{"formula": "Fr3Ca2I2Br5", "sg": "I4/mmm, No. 139", "xc": "HSE06", "calculated smallest direct gap [eV]": 5.11, "calculated band gap including spin-orbit coupling [eV]": 4.75, "calculated lowest direct energy gap with spin–orbit effects [eV]": 4.75}
{"formula": "Ca2CdNpO6", "sg": "R3, No. 146", "xc": "r2SCAN", "NN Np–O separation [Å]": 2.07, "NN Cd–O separation [Å]": 2.25, "NN Ca–O separation [Å]": 2.31}
{"formula": "CsCuScCl5", "sg": "C2/c", "xc": "r2SCAN+rVV10", "NN Cu–Cl separation [Å]": 2.31, "NN Sc–Cl separation [Å]": 2.47, "NN Cs–Cl separation [Å]": 3.30}
{"formula": "Ca2NiPd3As4", "sg": "P-4m2, No. 115", "xc": "r2SCAN", "zz component of the Ca electric-field-gradient tensor in its principal axis system [×10²¹ V/m²]": 0.60, "EFG asymmetry parameter η at the Ca site": 0.03, "magnitude of e²qQ/h at the Ca site [MHz]": 0.595, "highest NQR transition frequency for Ca [MHz]": 0.128, "zz component of the Ni electric-field-gradient tensor in its principal axis system [×10²¹ V/m²]": -0.29, "EFG asymmetry parameter η at the Ni site": 0.00}
{"formula": "GeSeS", "sg": "Pmm2, No. 25", "xc": "r2SCAN+rVV10", "B/G": 2.19, "longitudinal speed of sound [km/s]": 3.42, "shear wave velocity [km/s]": 1.82, "Debye sound velocity v_D [km/s]": 2.04, "θ_D [K]": 209, "minimum phonon thermal conductivity [W m⁻¹ K⁻¹]": 0.47}
{"formula": "K4PbU3O12", "sg": "Im-3m, No. 229", "xc": "r2SCAN", "formation energy per atom [eV atom⁻¹]": -2.8}
{"formula": "Ta6NbFe5", "sg": "Immm, No. 71", "xc": "r2SCAN", "formation energy per atom [eV atom⁻¹]": 0.0}
{"formula": "C6H4CrErNO6", "sg": "P212121, No. 19", "xc": "r2SCAN+rVV10", "ΔE(VB1–VB2) [eV]": 0.00}
{"formula": "RbAtBr2", "sg": "R-3m, No. 166", "xc": "r2SCAN+rVV10", "number of electrons in occupied 4p states per Rb atom": 6.0, "barycentre of the filled part of the Rb 4p band referenced to the valence band edge E_v [eV]": -9.92, "number of electrons in occupied 6p states per At atom": 4.8, "barycentre of the filled part of the At 6p band referenced to the valence band edge E_v [eV]": -1.15, "number of electrons in occupied 4p states per Br atom": 5.5, "barycentre of the filled part of the Br 4p band referenced to the valence band edge E_v [eV]": -2.02}
{"formula": "HfCo4Pd", "sg": "F-43m, No. 216", "xc": "r2SCAN", "calculated E_gap [eV]": 0.0}
{"formula": "Sr4Mg3Pd2", "sg": "C2/m", "xc": "r2SCAN", "remark": "metallic, and in good metals electrons carry most of the heat", "B/G": 2.07, "longitudinal speed of sound [km/s]": 3.33, "shear wave velocity [km/s]": 1.80, "Debye sound velocity v_D [km/s]": 2.01, "θ_D [K]": 190, "minimum phonon thermal conductivity [W m⁻¹ K⁻¹]": 0.39}
{"formula": "VFe6Si", "sg": "P4/mmm, No. 123", "xc": "r2SCAN", "fractional change in magnetic moment per fractional change in volume": 1.28, "incompressibility K [GPa]": 154}
{"formula": "BiGaAlSe4", "sg": "P4/nnc, No. 126", "xc": "r2SCAN+rVV10", "formation energy per atom [eV atom⁻¹]": -0.7}
{"formula": "Ir4InSn6", "sg": "I-42m", "xc": "r2SCAN", "CIE L*": 71, "CIELAB a* (+ red, − green)": -1, "b*": -4, "chroma (C*_ab)": 4}
{"formula": "CaMgAl", "sg": "Pmmn", "xc": "r2SCAN", "spectral width of the hyperbolic regime [eV]": 0.54, "average imaginary part of the interband relative permittivity (800–2500 nm)": 32}
{"formula": "Rb2BaSrCl6", "sg": "P21/c", "xc": "r2SCAN+rVV10", "electron density-of-states effective mass [m₀]": 0.43, "N_C (300 K) [cm⁻³]": 7.1e+18, "gap to the next-higher conduction band [eV]": 0.71, "effective mass of holes [m₀]": 7.6, "hole DOS mass m_dh [m₀]": 12, "effective valence band density of states (300 K) [cm⁻³]": 1.1e+21}
{"formula": "Mg2Rh5AlB2", "sg": "P4/mbm, No. 127", "xc": "r2SCAN", "remark": "metallic, and in good metals electrons carry most of the heat", "B/G": 1.91, "longitudinal speed of sound [km/s]": 6.45, "shear wave velocity [km/s]": 3.58, "Debye sound velocity v_D [km/s]": 3.99, "θ_D [K]": 510, "minimum phonon thermal conductivity [W m⁻¹ K⁻¹]": 1.4}
{"formula": "RhPt9Cu2", "sg": "P4/mmm, No. 123", "xc": "r2SCAN", "absolute value of the spin moment μ_S at the Rh site (SOC included) [μ_B]": 0.85}
{"formula": "Rb2Pb2Si2O7", "sg": "P-3m1, No. 164", "xc": "r2SCAN", "⟨V_Bader⟩(Rb) [Å^3]": 24.3, "⟨V_Bader⟩(Pb) [Å^3]": 25.9, "⟨V_Bader⟩(Si) [Å^3]": 2.9, "⟨V_Bader⟩(O) [Å^3]": 16.8}
{"formula": "Ba3Ir2Ga4", "sg": "C2/m", "xc": "r2SCAN", "intraband plasma frequency [eV]": 2.63, "Fermi velocity v_F (rms) [×10⁵ m/s]": 3.39, "resistivity–mean free path product (ρλ) [×10⁻¹⁶ Ω m²]": 26.5, "ħω_p,min [eV]": 2.00, "plasma frequency along the direction where it is highest [eV]": 3.09, "ρλ product along the best axis [×10⁻¹⁶ Ω m²]": 20.0}
{"formula": "Ag2PuBr6", "sg": "P21/c, No. 14", "xc": "r2SCAN+rVV10", "calculated E_gap [eV]": 0.1}
{"formula": "NiPd2Pt", "sg": "C2/m, No. 12", "xc": "r2SCAN", "number of electrons in occupied 3d states per Ni atom": 8.6, "centroid of the occupied Ni 3d PDOS (E_F = 0) [eV]": -2.22, "number of electrons in occupied 4d states per Pd atom": 9.3, "centroid of the occupied Pd 4d PDOS (E_F = 0) [eV]": -2.94, "number of electrons in occupied 5d states per Pt atom": 9.0, "centroid of the occupied Pt 5d PDOS (E_F = 0) [eV]": -3.12}
{"formula": "ScIn2I5", "sg": "Cm, No. 8", "xc": "r2SCAN+rVV10", "zz component of the Sc electric-field-gradient tensor in its principal axis system [×10²¹ V/m²]": 3.08, "EFG asymmetry parameter η at the Sc site": 0.37, "magnitude of e²qQ/h at the Sc site [MHz]": 16.4, "highest NQR transition frequency for Sc [MHz]": 3.47, "zz component of the In electric-field-gradient tensor in its principal axis system [×10²¹ V/m²]": 4.27, "EFG asymmetry parameter η at the In site": 0.90}
{"formula": "EuFe2Si2", "sg": "I4/mmm, No. 139", "xc": "r2SCAN", "total magnetic moment per atom [Bohr magnetons per atom]": 0.0}
{"formula": "La4RhTe3", "sg": "P2/c, No. 13", "xc": "r2SCAN+rVV10", "electronic density of states at the Fermi level N(E_F) [per eV per atom]": 0.58}
{"formula": "PaNiAs", "sg": "P-6m2, No. 187", "xc": "r2SCAN", "formation energy per atom [eV atom⁻¹]": -0.9}
{"formula": "Na2AgMnBr6", "sg": "P1, No. 1", "xc": "r2SCAN+U+rVV10", "NN Mn–Br separation [Å]": 2.58, "NN Ag–Br separation [Å]": 2.70, "NN Na–Br separation [Å]": 2.88}
{"formula": "beta-molybdenum digermanide", "xc": "r2SCAN", "reflectance at 450 nm [%]": 61, "reflectance at 550 nm [%]": 56, "reflectance at 633 nm [%]": 57, "reflectance at 650 nm [%]": 58}
{"formula": "Tl2Zr(AsO4)2", "sg": "P-3", "xc": "r2SCAN", "incompressibility K [GPa]": 38.4}
{"formula": "LiIrCdH6", "sg": "F-43m", "xc": "r2SCAN", "electron density-of-states effective mass [m₀]": 2.1, "N_C (300 K) [cm⁻³]": 7.4e+19, "gap to the next-higher conduction band [eV]": 1.52, "effective mass of holes [m₀]": 0.97, "hole DOS mass m_dh [m₀]": 5.4, "effective valence band density of states (300 K) [cm⁻³]": 3.1e+20}
{"formula": "Rb2TeS2", "sg": "Cmc21", "xc": "HSE06", "calculated smallest direct gap [eV]": 1.99, "calculated band gap including spin-orbit coupling [eV]": 1.90, "calculated lowest direct energy gap with spin–orbit effects [eV]": 1.95}
{"formula": "GdBiO2I2", "sg": "P4mm", "xc": "r2SCAN+rVV10", "electron effective mass in the ab plane [m₀]": 0.22, "m_e*[001] [m₀]": 0.59}